Compound  Space group  Case  Functional  Mean transverse strain [%]
LaAg2Al2  I4/mmm  +1% uniaxial strain along [110]  r2SCAN meta-GGA  -0.333
rhombohedral ScAgSe₂  R3m  uniaxial [0001] strain of +1.5%  r2SCAN meta-GGA  -0.525
hexagonal ZrAuAl  P6₃/mmc  uniaxial [112̄0] strain of +1.5%  r2SCAN meta-GGA  -0.543
rhombohedral CoNiGeSi₃  R3m  uniaxial [0001] strain of +1.6%  r2SCAN meta-GGA  -0.352
9R-barium metasilicate  -  uniaxial [11̄00] strain of -4.5%  r2SCAN meta-GGA  1.088
Ir4PdAuZn6  I4/mmm  +1% uniaxial strain along [001]  r2SCAN meta-GGA  -0.376
V2MoO8  Cmm2  -1.5% uniaxial strain along [010]  r2SCAN meta-GGA  0.872
hexagonal RbScO₂  P6₃/mmc  uniaxial [11̄00] strain of +1%  r2SCAN meta-GGA  -0.202
rhombohedral In₃Al₂P₂Sb₃  R3m  uniaxial [11̄00] strain of +1.5%  r2SCAN meta-GGA  -0.413
SnSiC  P-3m1  +3% uniaxial strain along [1-100]  r2SCAN meta-GGA  -0.461
rhombohedral Zr₃N₂  R3̄m  uniaxial [11̄00] strain of -2.4%  r2SCAN meta-GGA  0.605
trigonal CV₂  P3̄m1  uniaxial [112̄0] strain of +1.2%  r2SCAN meta-GGA  -0.711
trigonal Al₂BP₃  P3m1  uniaxial [0001] strain of +2%  r2SCAN meta-GGA  -0.426
MgZnO2  R-3m  -0.8% uniaxial strain along [0001]  r2SCAN meta-GGA  0.192
tetragonal Pt₂Si (diplatinum silicide)  I4/mmm  uniaxial [001] strain of -2%  r2SCAN meta-GGA  0.647
chalcopyrite silver aluminium sulfide  -  uniaxial [001] strain of +2%  r2SCAN meta-GGA  -0.793
tetragonal Ag₂CdVTe₄  I4̄2m  uniaxial [001] strain of -1.5%  r2SCAN meta-GGA  0.626
tetragonal B₃N₂P  I4̄m2  uniaxial [110] strain of -0.8%  r2SCAN meta-GGA  0.142
Pb3CdS2Se2  R3m  -3% uniaxial strain along [11-20]  HSE06 hybrid DFT  2.224
kesterite CZTSe  I4̄  uniaxial [001] strain of -3%  r2SCAN meta-GGA  1.173
rhombohedral ordered Sc₀.₅In₀.₅N  R3m  uniaxial [0001] strain of -0.75%  r2SCAN meta-GGA  0.192
Ti2Mo2S5Te3  P3m1  +2.25% uniaxial strain along [1-100]  r2SCAN+D3(BJ)  -0.642
tetragonal MgCd₂S₃  I4̄m2  uniaxial [001] strain of +0.5%  r2SCAN meta-GGA  -0.208
tetragonal Ba₂Sb  I4/mmm  uniaxial [110] strain of -1.5%  r2SCAN meta-GGA  0.241
trigonal InGa₇Se₆S₂  P3m1  uniaxial [112̄0] strain of -1%  r2SCAN+D3(BJ)  0.215
tetragonal PdNi₂Al  P4/mmm  uniaxial [001] strain of -1.5%  r2SCAN meta-GGA  0.572
tetragonal MgInBr₂Cl  P4/mmm  uniaxial [110] strain of +1%  HSE06 hybrid DFT  -0.261
D022-Mn₃Ga  -  uniaxial [001] strain of +2%  r2SCAN meta-GGA  -0.532
hexagonal PbTe (lead telluride)  P6₃/mmc  uniaxial [112̄0] strain of -1.6%  HSE06 hybrid DFT  0.489
triclinic LaSeO₃F  P1̄  uniaxial [001] strain of -3%  r2SCAN meta-GGA  -0.978
rhombohedral BeHgZn₂S₄  R3m  uniaxial [11̄00] strain of +1.5%  r2SCAN meta-GGA  -0.435
hexagonal Ti₃Mo₃Ge₂Si  P6̄2m  uniaxial [0001] strain of -1%  r2SCAN meta-GGA  0.259